Relaxed structures from a DFT study of interstitial O near the interface of SiO2 on the polar faces of 4H-SiC

They can include metastable forms and reference structures, such as a clean host or a free molecule. Learned potentials proposed many of the starting structures, and made any amorphous part.

A periodic cell (C182H16O127Si240), relaxed in HSE06:
565
Lattice="10.6704 11.089 0 -11.524 11.089 0 -0.8096 0.6209 25.9901" pbc="T T T"
C 4.065 4.626 0.436
C 3.631 15.726 0.512
C 0.941 5.288 0.624
C 6.166 6.867 0.645
C -7.93 7.628 0.637
C 3.168 7.633 0.561
C -6.585 12.728 0.643
C -4.944 6.866 0.712
C -2.822 9.03 0.711
C 8.275 9.033 0.695
C 5.313 9.853 0.729
C -3.553 12.13 0.739
C 7.536 12.139 0.74
C 4.508 12.73 0.656
C -4.463 14.96 0.724
C 0.544 16.39 0.733
C 1.889 2.383 0.762
C -1.09 3.055 0.787
C -1.921 6.067 0.803
C 0.185 8.289 0.803
C -5.79 9.82 0.79
C -8.778 10.565 0.768
C 2.323 10.558 0.756
C -0.669 11.201 0.775
C 10.426 11.208 0.774
C 1.464 13.469 0.772
C -1.501 14.137 0.8
C 6.602 14.981 0.789
C -2.336 17.157 0.807
C -0.242 19.382 0.812
Si 2.702 5.838 1.016
Si 4.888 8.122 1.228
Si -7.893 13.994 1.22
Si 3.202 13.99 1.243
Si -5.757 16.199 1.19
Si 2.325 16.943 1.18
Si -6.222 8.09 1.341
Si 1.903 8.811 1.329
Si -4.06 10.325 1.281
Si 7.038 10.334 1.266
Si -4.92 13.264 1.346
Si 5.307 16.221 1.302
Si -3.67 18.413 1.336
Si 0.605 3.585 1.372
Si -2.363 4.322 1.396
Si -0.224 6.576 1.415
Si -3.245 7.322 1.357
Si -1.112 9.498 1.384
Si -7.06 11.049 1.365
Si 4.036 11.049 1.36
Si 1.038 11.747 1.386
Si -10.063 11.756 1.389
Si 6.169 13.268 1.362
Si 0.185 14.667 1.397
Si -2.778 15.406 1.387
Si -0.651 17.676 1.443
Si 1.469 19.912 1.352
Si -1.541 20.593 1.38
Si -1.886 12.452 1.508
Si 9.206 12.46 1.503
C 2.673 5.819 2.894
C 4.896 8.098 3.106
C -5.769 16.189 3.089
C 2.324 16.933 3.131
C -3.221 7.321 3.238
C -6.22 8.077 3.223
C 1.917 8.793 3.226
C -4.06 10.316 3.198
C 7.034 10.312 3.187
C -7.06 11.045 3.244
C 4.039 11.027 3.24
C 6.167 13.241 3.244
C -4.928 13.251 3.234
C -7.9 14.001 3.156
C 3.195 13.985 3.17
C 5.299 16.203 3.202
C -3.649 18.41 3.225
C 1.479 19.899 3.238
C 0.618 3.614 3.254
C -2.363 4.358 3.267
C -0.22 6.567 3.276
C -1.092 9.518 3.264
C -10.053 11.764 3.266
C 1.047 11.75 3.265
C -1.918 12.476 3.341
C 9.176 12.48 3.337
C 0.195 14.696 3.272
C -2.79 15.448 3.26
C -0.648 17.662 3.295
C -1.524 20.613 3.261
Si 4.411 6.333 3.366
Si 2.344 4.155 3.79
Si 1.517 7.046 3.822
Si -4.504 8.575 3.839
Si 6.586 8.567 3.817
Si -6.214 14.498 3.827
Si 4.883 14.477 3.848
Si 1.917 15.214 3.827
Si -4.094 16.688 3.837
Si 4.021 17.434 3.828
Si 0.212 1.904 3.921
Si -0.652 4.846 3.89
Si -3.66 5.596 3.857
Si -1.51 7.799 3.886
Si -7.49 9.314 3.868
Si 3.619 9.286 3.85
Si 0.628 10.016 3.881
Si -2.366 10.749 3.904
Si 8.725 10.753 3.899
Si -5.351 11.526 3.862
Si 5.745 11.517 3.862
Si -8.336 12.281 3.857
Si 2.763 12.262 3.858
Si -0.211 12.98 3.926
Si -3.223 13.724 3.891
Si 7.871 13.724 3.894
Si -1.079 15.933 3.894
Si 1.071 18.164 3.855
Si -1.943 18.896 3.888
Si 0.193 21.121 3.883
O 3.936 6.225 4.878
C 2.345 4.151 5.737
C -3.656 5.598 5.748
C -4.506 8.569 5.737
C 6.586 8.571 5.731
C -6.206 14.495 5.741
C 4.887 14.471 5.747
C 1.92 15.214 5.736
C -4.083 16.682 5.741
C 4.026 17.436 5.73
C 1.068 18.165 5.749
C 0.204 1.906 5.796
C -0.656 4.85 5.77
C 1.503 7.054 5.752
C -1.508 7.804 5.771
C -7.489 9.311 5.761
C 3.625 9.286 5.758
C 0.632 10.021 5.775
C -2.368 10.753 5.782
C 8.726 10.759 5.779
C -5.352 11.514 5.755
C 5.745 11.507 5.754
C -8.335 12.275 5.76
C 2.762 12.257 5.761
C -0.221 12.983 5.798
C -3.223 13.722 5.771
C 7.87 13.723 5.773
C -1.078 15.938 5.772
C -1.941 18.898 5.77
C 0.196 21.124 5.776
C 4.481 6.356 6.159
Si 0.644 3.637 6.385
Si -2.369 4.363 6.374
Si -0.211 6.575 6.376
Si -3.231 7.329 6.362
Si -6.212 8.071 6.371
Si -9.188 8.803 6.389
Si 1.917 8.781 6.387
Si -1.08 9.527 6.399
Si -4.08 10.281 6.396
Si 7.019 10.283 6.396
Si -7.059 11.035 6.39
Si 4.042 11.021 6.391
Si -10.039 11.766 6.403
Si 1.06 11.751 6.404
Si -1.941 12.483 6.387
Si 9.155 12.489 6.386
Si -4.936 13.235 6.378
Si 6.16 13.228 6.379
Si -7.911 14.002 6.385
Si 3.189 13.98 6.388
Si 0.217 14.716 6.382
Si -2.791 15.449 6.373
Si 5.302 16.203 6.361
Si 2.337 16.934 6.383
Si -0.642 17.669 6.371
Si -3.662 18.418 6.361
Si -1.512 20.624 6.399
Si 2.728 5.835 6.525
Si 4.914 8.126 6.487
Si -5.743 16.171 6.467
C -3.237 7.336 8.237
C 5.299 16.203 8.243
C -0.638 17.673 8.246
C -3.664 18.423 8.241
C 0.64 3.631 8.268
C -2.367 4.359 8.252
C -0.217 6.58 8.257
C -6.211 8.068 8.264
C -9.189 8.801 8.279
C 1.913 8.792 8.284
C -1.082 9.534 8.284
C -4.082 10.282 8.287
C 7.015 10.283 8.292
C -7.061 11.027 8.287
C 4.038 11.021 8.292
C -10.043 11.765 8.293
C 1.056 11.757 8.293
C -1.945 12.481 8.259
C 9.151 12.481 8.258
C -4.941 13.22 8.264
C 6.155 13.216 8.261
C -7.909 13.984 8.29
C 3.188 13.976 8.285
C 0.221 14.717 8.258
C -2.791 15.447 8.255
C -5.776 16.19 8.326
C 2.333 16.933 8.279
C -1.512 20.627 8.283
C 2.713 5.83 8.394
C 4.898 8.092 8.353
Si -1.939 6.118 8.829
Si 6.565 14.948 8.836
Si -2.36 17.205 8.829
Si -1.058 3.105 8.853
Si -4.934 6.834 8.887
Si -7.908 7.569 8.915
Si 0.2 8.298 8.907
Si -2.799 9.047 8.903
Si -5.788 9.788 8.921
Si -8.764 10.527 8.915
Si 2.335 10.52 8.92
Si -11.759 11.269 8.909
Si -0.662 11.265 8.909
Si -3.648 12.008 8.918
Si 7.45 12.009 8.918
Si -6.641 12.746 8.944
Si 4.456 12.743 8.942
Si -9.614 13.496 8.93
Si 1.485 13.489 8.925
Si -1.48 14.195 8.851
Si -4.518 14.936 8.876
Si 3.607 15.699 8.917
Si 0.627 16.436 8.911
Si -5.349 17.925 8.931
Si -0.228 19.392 8.901
Si -3.226 20.138 8.908
Si 1.023 5.339 8.967
Si 3.183 7.567 8.96
Si 5.316 9.804 8.965
Si -7.495 15.696 8.961
C -1.046 3.091 10.713
C -1.938 6.122 10.676
C -1.469 14.182 10.711
C -4.532 14.928 10.717
C 6.556 14.937 10.685
C -2.361 17.21 10.677
C -4.933 6.832 10.783
C -7.904 7.569 10.819
C 0.195 8.293 10.799
C -2.801 9.045 10.797
C -5.788 9.785 10.824
C -8.769 10.526 10.803
C 2.329 10.523 10.809
C -11.764 11.275 10.8
C -0.667 11.274 10.799
C -3.645 12.011 10.828
C 7.453 12.013 10.828
C -9.616 13.502 10.837
C 1.482 13.499 10.829
C 3.611 15.699 10.821
C 0.626 16.432 10.818
C -5.354 17.92 10.817
C -0.232 19.385 10.79
C -3.228 20.135 10.803
C 1.034 5.337 10.861
C 3.193 7.571 10.856
C 5.313 9.796 10.857
C -6.643 12.741 10.874
C 4.453 12.741 10.87
C -7.484 15.695 10.858
Si -2.366 4.354 11.094
Si -2.785 15.443 11.105
Si -5.326 5.094 11.386
Si -0.267 6.562 11.416
Si -3.218 7.3 11.388
Si -9.2 8.801 11.416
Si 1.894 8.802 11.434
Si -1.084 9.543 11.397
Si -4.077 10.28 11.439
Si -10.051 11.766 11.41
Si 1.046 11.765 11.409
Si -5.748 16.178 11.412
Si -0.683 17.651 11.398
Si -3.637 18.39 11.403
Si -1.509 20.633 11.397
Si -1.51 1.426 11.457
Si 0.596 3.616 11.476
Si 2.758 5.842 11.477
Si -6.197 8.062 11.462
Si 4.903 8.066 11.488
Si 7.025 10.285 11.454
Si -7.075 10.999 11.481
Si 4.02 11.004 11.493
Si -1.936 12.514 11.455
Si -4.916 13.248 11.466
Si 6.179 13.255 11.452
Si -7.923 13.988 11.517
Si 3.174 13.992 11.5
Si 0.179 14.711 11.457
Si 2.338 16.934 11.451
C -2.358 4.338 12.817
C -2.779 15.43 12.826
C -5.28 5.081 13.265
C -0.291 6.534 13.312
C -3.199 7.269 13.283
C -9.219 8.796 13.289
C 1.874 8.798 13.306
C -1.083 9.559 13.266
C -4.079 10.28 13.327
C 7.023 10.281 13.339
C -10.048 11.766 13.267
C 1.048 11.768 13.266
C -5.703 16.17 13.289
C -0.71 17.621 13.298
C -3.618 18.358 13.295
C -1.507 20.647 13.265
C -1.515 1.452 13.433
C 0.56 3.622 13.423
C 2.782 5.859 13.377
C -6.18 8.055 13.402
C 4.921 8.057 13.425
C -7.078 10.979 13.404
C 4.016 10.983 13.412
C -1.941 12.542 13.43
C -4.902 13.265 13.395
C 6.193 13.267 13.383
C 0.139 14.715 13.408
C 2.358 16.948 13.354
C -7.942 14.008 13.475
C 3.155 14.012 13.461
Si -3.461 5.436 13.79
Si -3.881 16.525 13.804
Si -2.743 2.881 13.874
Si -0.907 4.792 13.852
Si -6.543 6.298 13.917
Si 4.555 6.298 13.938
Si 1.416 7.073 13.908
Si -1.507 7.816 13.851
Si -10.478 10.044 13.882
Si 0.614 10.049 13.888
Si -2.371 10.776 13.928
Si 8.732 10.775 13.935
Si -3.165 13.97 13.88
Si -1.325 15.882 13.851
Si 0.996 18.161 13.891
Si -1.923 18.904 13.851
Si 0.223 1.87 13.999
Si -4.436 8.526 13.957
Si 6.668 8.527 13.972
Si -7.543 9.214 14.031
Si 3.553 9.217 14.045
Si -5.356 11.516 13.97
Si 5.742 11.52 13.969
Si -8.364 12.233 13.967
Si 2.732 12.239 13.965
Si -0.203 12.964 13.992
Si -6.175 14.502 13.974
Si 4.921 14.505 13.958
Si 1.82 15.286 14.039
Si 2.244 4.194 14.051
C -2.384 4.406 15.133
C -2.796 15.494 15.141
H 0.838 18.233 15.338
H 1.252 7.147 15.355
O -6.307 6.161 15.546
O -1.566 7.948 15.479
O -10.427 10.207 15.527
O 0.662 10.22 15.531
O -1.974 19.035 15.481
O 4.79 6.161 15.565
O -4.113 8.564 15.588
O 7 8.562 15.6
O -7.776 8.936 15.648
O -2.369 10.516 15.559
O 8.744 10.513 15.565
O -5.468 11.522 15.586
O 5.63 11.531 15.584
O -8.574 12.108 15.596
O 2.519 12.124 15.594
O -6.018 14.715 15.605
O 5.082 14.719 15.588
O 0.425 1.648 15.657
O 1.986 4.481 15.665
O 3.318 8.941 15.661
O -0.004 12.751 15.653
O 1.561 15.575 15.654
Si -2.619 9.007 16.125
Si -3.027 20.093 16.131
H -2.404 4.446 16.218
Si -9.998 11.624 16.22
Si 1.096 11.638 16.219
H -2.813 15.533 16.226
Si -6.347 16 16.531
Si 4.752 16.003 16.514
H -0.702 1.765 17.081
Si 2.39 5.135 17.097
O 2.434 6.749 17.096
Si -8.028 8.244 17.107
Si 3.067 8.245 17.118
Si -5.311 11.836 17.147
Si 5.785 11.84 17.146
H -1.133 12.857 17.084
Si 1.967 16.224 17.09
O 2.009 17.838 17.085
O -4.079 12.86 17.321
O 7.018 12.863 17.318
O -7.656 15.661 17.414
O 3.446 15.66 17.399
O -4.836 5.277 17.651
O -2.36 8.949 17.692
O -6.641 12.552 17.746
O 4.454 12.557 17.742
O -5.264 16.361 17.667
O -2.77 20.035 17.699
O -6.572 8.187 17.79
O 4.523 8.187 17.801
O -9.881 11.485 17.82
O 1.22 11.496 17.819
O -1.085 1.553 17.942
O -5.039 10.406 17.87
O 6.055 10.409 17.867
O -1.512 12.64 17.944
O -9.024 9.092 18.061
O 2.07 9.097 18.066
O 1.488 4.582 18.318
O 1.074 15.68 18.323
Si -2.924 13.246 18.381
Si 8.174 13.248 18.376
O -2.396 3.781 18.501
O -2.821 14.867 18.509
Si -5.532 9.067 18.639
Si 5.566 9.072 18.642
O -2.158 6.482 18.708
O -2.594 17.565 18.705
Si -2.721 7.987 18.932
Si -9.628 10.311 18.937
Si 1.468 10.322 18.935
Si -3.143 19.073 18.937
O -4.331 8.067 19.041
O -4.753 19.167 19.045
Si -6.985 13.302 19.143
Si 4.115 13.31 19.14
Si -5.231 5.04 19.245
O -8.547 13.686 19.265
O 2.555 13.698 19.272
Si -5.659 16.122 19.26
O -6.061 14.571 19.427
O 5.043 14.577 19.415
Si -2.414 5.072 19.478
Si -2.841 16.16 19.484
Si 1.87 3.7 19.635
O 0.057 10.023 19.647
Si 1.451 14.803 19.647
H -6.279 5.939 19.717
H -6.704 17.024 19.735
O -0.367 21.099 19.655
O -3.356 12.549 19.776
O 7.742 12.549 19.77
O -6.248 9.55 19.988
O 4.85 9.558 19.991
O -3.887 5.23 20.127
O -4.313 16.31 20.139
O 0.517 2.995 20.175
O -8.597 10.65 20.162
O 2.499 10.661 20.159
O 0.097 14.099 20.185
O -2.064 8.599 20.259
O -6.581 12.247 20.286
O 4.521 12.254 20.282
O -2.479 19.667 20.268
O -1.323 4.841 20.639
O -1.744 15.943 20.641
Si -7.049 10.759 20.67
Si 4.047 10.768 20.668
Si -1.017 9.692 20.806
Si -1.44 20.769 20.815
O 2.42 4.653 20.853
O 2.004 15.748 20.871
Si -0.523 3.586 21.279
O -1.853 10.982 21.306
O 9.233 10.966 21.301
Si 8.239 12.247 21.269
Si -2.854 12.255 21.275
Si -0.945 14.69 21.287
O -1.559 2.448 21.729
O 1.019 6.68 21.742
O -1.988 13.553 21.73
O 0.632 17.788 21.764
O -0.248 9.012 22.058
O -0.669 20.102 22.074
Si 1.638 5.237 22.151
O -6.579 10.673 22.218
O 4.512 10.685 22.217
O -4.176 12.022 22.2
O 6.913 12.03 22.192
Si 1.228 16.334 22.173
O 0.406 4.203 22.473
O -0.016 15.308 22.482
Si 0.166 7.624 22.742
Si -0.228 18.723 22.765
Si -5.47 11.52 23.06
Si 5.62 11.534 23.056
O -1.173 6.801 23.188
O -1.545 17.876 23.22
O 2.537 5.492 23.47
O 2.106 16.58 23.51
O -6.292 12.647 23.841
O 4.791 12.657 23.839
O 1.137 7.907 24.014
O -2.34 4.456 24.096
O -2.688 15.549 24.128
O 0.72 19.009 24.05
O 3.936 8.198 24.227
O -7.384 14.779 24.188
O 3.701 14.795 24.24
O -1.352 2.043 24.333
O -6.026 6.002 24.324
O -7.166 8.192 24.287
O -4.427 8.252 24.298
O -8.724 10.12 24.348
O 2.366 10.13 24.294
O -4.927 10.651 24.295
O 6.175 10.661 24.283
O -11.096 11.271 24.347
O -0.002 11.253 24.344
O -1.756 13.123 24.332
O -6.444 17.091 24.263
O -4.835 19.35 24.252
O -2.805 21.478 24.348
Si -1.575 5.872 24.442
O -2.385 10.378 24.356
O -8.891 12.676 24.376
O 2.199 12.684 24.381
Si -1.929 16.965 24.489
Si -7.83 16.252 24.555
Si 3.252 16.267 24.616
Si 2.435 8.576 24.713
Si -7.436 13.294 24.747
Si -5.784 7.521 24.836
Si 5.325 7.526 24.769
Si -8.661 8.568 24.779
Si -3.782 9.675 24.847
Si 7.322 9.681 24.827
Si 3.655 13.299 24.761
Si -9.597 11.331 24.917
Si 1.499 11.328 24.903
Si -1.464 11.631 24.903
Si 9.633 11.643 24.902
Si -2.323 3.128 25.056
Si -2.716 14.208 25.067
O -0.172 5.611 25.235
O -0.524 16.756 25.313
O -2.576 6.763 25.357
O -4.057 13.216 25.355
O 7.005 13.235 25.354
O -2.968 17.856 25.366
H 4.487 10.543 25.63
H -5.207 15.526 25.623
H 0.995 3.007 25.658
H -0.647 8.873 25.698
H -6.627 10.451 25.688
H 0.572 14.101 25.669
H 5.82 15.589 25.685
H -1.069 19.956 25.708
